Crystal & System & Method & Remark & σ$_{Bader}$(Si) [e/nm²] \\
\hline
W/W via interface, bcc (110) on both sides, with 12.3 Si atoms/nm² at the interface & bottom-to-top order, close-packed directions parallel & r2SCAN & an idealized interface & -4.0 \\
the fcc Rh(111) / 7.1 Si atoms per nm² / fcc Rh(111) junction & listed from the bottom up, close-packed rows parallel, the two leads aligned & r2SCAN & an idealized interface & 6.0 \\
fcc Cu(111) junction with an Si areal density of 12 × 10¹⁸ m⁻² between the two Cu leads & sequence given from the bottom, parallel close-packed rows, twinned leads & r2SCAN & an idealized interface; a lower structure may exist & 1.0 \\